diamond cubic Si (space group Fd-3m), interstitial N next to interstitial O, charge 0, spin 1/2, about Cs symmetry, nucleus: Si with 1 N at 1.72 Å and 2 Si at 2.29 Å, with the most spin; DD-PBE0 on HSE06 geometries (remark: this charge is never the stable one); local spin population from Voronoi analysis 0.386 electrons
3C-silicon carbide (space group F$\bar{4}$3m, cubic), V$_\text{Si}$–V$_\text{C}$, 3C polytype, charge 0, spin 1, about C3v symmetry, nucleus: Si with 4 C at 1.83 to 1.91 Å, 1.83 Å from the atom with the most spin, mean of 3 alike; hybrid DFT (HSE06); local spin population from Voronoi analysis 0.002 electrons; s-orbital spin population in the atom's PAW sphere -0.003 electrons; p-projected spin magnetization within the atom's PAW sphere -0.006 electrons; d-orbital spin population in the atom's PAW sphere 0.007 electrons
monoclinic hafnia, Hf$_\text{i}$ center, charge -1, spin 1/2, about C1 symmetry, nucleus: Hf with 7 O at 2.04 to 2.25 Å, 5.16 Å from the atom with the most spin; DD-PBE0 on HSE06 geometries; local spin population from Voronoi analysis 0.010 electrons